Simulation summary

Task: estimate the detailed balance with unit sticking on optB88-vdW//rev-vdW-DF2 result for BH2Br adsorbed on Mo(321) (remark: the same calculation in rev-vdW-DF2 missed its lab check on binding energies; some starts fell apart, so it may be short-lived).
Answer: log10 of the thermal desorption rate constant k_des in s⁻¹ at 200 °C -12.4, log10 of the thermal desorption rate constant k_des in s⁻¹ at 300 °C -7.3 and log10 of the thermal desorption rate constant k_des in s⁻¹ at 400 °C -3.8

Q: What does rev-vdW-DF2 give for the reaction BC* → B* + C* on Si-terminated tetragonal MoSi2(112) (remark: not checked against measurements; the surface itself rearranges; an adsorbed atom has sunk below the surface)?
A: The reaction energy with each species adsorbed separately is 0.80 eV.

Q: What does DD-RSH-CAM give for titanium at the zirconium position in monoclinic zirconium oxide (P2_1/c) (remark: this method missed its lab check on levels)?
A: The FWHM at 300 K of the luminescence from hole capture by a centre of charge -1 is 0.72 eV.

Task: estimate the ωB97M-V/C-PCM//B3LYP-D4 with no outer waters and a literature proton hydration energy result for [TiF2(OH)2(H2O)2] = [TiF2(OH)3(H2O)]⁻ + H⁺ in aqueous solution (remark: the same calculation in ωB97M-V/SMD missed its lab check).
Answer: pKa value at 25 °C 7.1

Q: What does r²SCAN on r²SCAN+rVV10 geometries give for a C atom (bonded to O and 2 C) of intact adsorbed acetone on (2×2)-O/Ru(0001) (0.25 ML, hcp hollow) (coverage 0.99 per nm²)?
A: The Q_Bader of C (ground state) is 0.92 e, the QTAIM charge of C in the presence of the core hole, including the hole's charge is -0.20 e and the change in adsorbate Bader electron population from the ground state to the core-hole state (overestimates electron transfer) is 1.02.

Task: estimate the PBE0-D3(BJ)//ωB97X-D3(BJ) result for the gas-phase oxidative addition Ru(C2H5)Cp(CO) + HI → RuH(C2H5)CpI(CO) (remark: the same calculation in ωB97M-V missed its lab check on transition metals' reaction enthalpies; a species has a lower, rearranged form).
Answer: reaction enthalpy ΔHr (298 K) -86.1 kJ mol⁻¹

Task: estimate the r²SCAN+rVV10 result for the reaction O-H* + Ru(EtCp)2 → O-Ru(EtCp)* + EtCpH (Ru(EtCp)2 = bis(ethylcyclopentadienyl)ruthenium) at a full inhibitor layer of 3-hexyne (bound by hexyne + H* → C6H11*; 2.5 per nm²) on amorphous HfO2 with 6.7 OH/nm² (1.19 nm² cell) (remark: not checked against measurements; one patch of a glass that a learned potential made).
Answer: ΔEr for non-interacting reactants going to non-interacting products 1.69 eV

Task: estimate the PBE0-D3(BJ)//ωB97X-D3(BJ) result for gas-phase dissociative attachment (e + NiCl(NH2) → NH2⁻ + NiCl) (remark: not checked against measurements).
Answer: minimum energy thermochemically required for the reaction at 0 K 2.64 eV

Task: estimate the r²SCAN-D4/SMD//B3LYP-D4 result for the aqueous cleavage of the Si-C bond of SiF3-CH3 (a cluster model of a low-k organosilicate) by water (helped by ethylenediamine) (3 further explicit waters, etchant at 1 mol/L, associative path) (remark: this method missed its lab check).
Answer: ΔG‡(25 °C, largest rise from reactants or any earlier minimum) 124.7 kJ mol⁻¹ and decadic logarithm of the Eyring–Polanyi rate per bond in s⁻¹ at 25 °C with etchant at 1 mol dm⁻³ -9.1

Task: estimate the rev-vdW-DF2//r²SCAN+rVV10 result for the initially clean (100) surface of MgO after 0.7 O per nm² have each been replaced by 2 Cl (1.41 nm² cell).
Answer: change in the vacuum level from the unmodified surface, with potentials aligned deep in the slab 1.03 eV

Q: What does scalar-relativistic ωB97M-V give for an isolated pair of neutral Sc and Sn atoms (lowest electronic state found, relative to the separate atoms) (remark: not checked against measurements)?
A: The two-body interaction energy at 0.6 Å separation is 1029.2 eV, the two-body interaction energy at 0.7 Å separation is 597.4 eV, the two-body interaction energy at 0.8 Å separation is 368.1 eV, the two-body interaction energy at 0.9 Å separation is 238.6 eV, the two-body interaction energy at 1 Å separation is 160.2 eV and the two-body interaction energy at 1.1 Å separation is 109.2 eV.

Task: estimate the GGA-PBEsol result for layered hexagonal (held flat) Al0.67Sc0.33N with La on 8.33% of the cation sites (clamped to the wurtzite phase's (0001) plane at -1% biaxial strain, one quasi-random Al28Sc16La4N48 cell) (remark: not checked against measurements).
Answer: cell length a 3.300 Å and c-axis lattice parameter 4.626 Å